Simulation summary

r2SCAN meta-GGA gives CaCdO2 [P4/mmm] an average volume per atom of 13.3 Å3/atom.

a photodiode's simulation (drift-diffusion, with HSE06's gap and AMSET on r²SCAN's bands) predicts that β-MgMoO4 has a photodiode f_3dB of 0.25 GHz, an efficiency-bandwidth product of 0.25 GHz, a J_sat of 15.9 A/cm² and a QE (λ = 193 nm) of 100 %.

r2SCAN meta-GGA predicts that Ge4Sc5 [Pnma] has a current spin polarisation (positive for majority spin) of 0.00 %, a lowest intraband plasma frequency over all polarization directions of 1.26 eV, an intraband plasma frequency maximised over crystal directions of 2.40 eV, a resistivity scaling figure of merit ρ0 × λ of 33.8 10⁻¹⁶ Ω m², a minimum ρλ over the transport axes of 24.8 10⁻¹⁶ Ω m² and a ρ × λ (worst-case axis) of 93.4 10⁻¹⁶ Ω m².

Boltzmann equation in r²SCAN+rVV10 predicts that Bi3TeSe2 [P-3m1] has a proportion of κL due to wave-like phonon tunnelling at 300 K (Boltzmann equation, r2SCAN) of 9.48 % and an average frequency-normalised phonon broadening at 300 K from r2SCAN including dispersion interactions of 3.3 %.